DFT results

Q: What does r2SCAN give for Sc6Ru5Zn in Immm?
A: The states at the Fermi level per eV per atom of its element (Sc 3d) is 0.43, the states at the Fermi level per eV per atom of its element (Ru 4d) is 0.32 and the states at the Fermi level per eV per atom of its element (Zn 3d) is 0.011.

Task: estimate the r2SCAN result for Nb2RhSi2 in C2/m.
Answer: states at the Fermi level per eV per atom of its element (Nb 4d) 0.59, states at the Fermi level per eV per atom of its element (Rh 4d) 0.35 and states at the Fermi level per eV per atom of its element (Si 3p) 0.081

Task: estimate the r2SCAN result for NiPdAg in P4/nmm.
Answer: states at the Fermi level per eV per atom of its element (Ni 3d) 0.77, states at the Fermi level per eV per atom of its element (Pd 4d) 0.36 and states at the Fermi level per eV per atom of its element (Ag 4d) 0.049

Task: estimate the r2SCAN result for Pd5Zn2Al in I4/mmm.
Answer: states at the Fermi level per eV per atom of its element (Pd 4d) 0.23, states at the Fermi level per eV per atom of its element (Zn 3d) 0.010 and states at the Fermi level per eV per atom of its element (Al 3p) 0.40